crystal; symmetry; system; functional; magnetic moment [Bohr magnetons per atom]
GaAlFe4O8; F-43m, no. 216; -; DFT (PBE); 1.29
MgNiO2; R-3m; (11-20) surface, 9.0 Å film; DFT (PBE); 0.46